CaNiPb (P4/nmm) / PET-OMat-S (machine-learned potential) / V/N 23.8 Å3/atom
Mo3Ru (Pm-3n, cubic) / MACE-MPA-0 (machine-learned potential) / V/N 15.1 Å3/atom
SrSb2SnO6 (R3, rhombohedral), [0001] axis strained uniaxially by +1.5% / HSE06 / computed bandgap 4.27 eV
K2MgHfTe4 (I-42m, tetragonal) / PBEsol / C13 10.18 GPa / C33 58.32 GPa / C44 9.58 GPa / Poisson's ratio (Voigt–Reuss–Hill average) 0.271 / polycrystalline longitudinal sound velocity 2.608 km s⁻¹ / transverse elastic wave velocity in the polycrystal 1.462 km s⁻¹
Sr3CaH8 (I4/mmm) / SOGGA / formation enthalpy -0.51 eV per atom
KSrZr2O6 (P4/mmm, tetragonal) / HSE06 / DOS within ~0.2 eV of EF 0.448 states/eV per atom
Zr2AlN (R-3m) / HSE06 / lowest ω_opt(Γ) (< 0 if imaginary) 140.6 1/cm
LiSr2AsO (P4/mmm) / PBEsol / lowest ω_opt(Γ) (< 0 if imaginary) 73.59 1/cm